Computed values

amorphous SiO2 with 4.1 OH/nm², band of the O-H stretch of weakly hydrogen-bonded OH bonded to Hf and Si (one mode per cell) at the reacting site before the step O-H* + (O)2HfCl2* → (O)3HfCl* + HCl (earlier: HfCl4 binds at O-H and loses Cl as HCl, then the grafted group loses Cl as HCl to another O-H), A_cell = 1.5 nm²
functional: r2SCAN+rVV10
remark: such values missed their lab check in r2SCAN+rVV10; one small patch, and a learned potential made the glass
harmonic vibrational frequency: 3646 cm⁻¹
vibrational wavenumber in the harmonic approximation with hydrogen exchanged for deuterium: 2654 cm⁻¹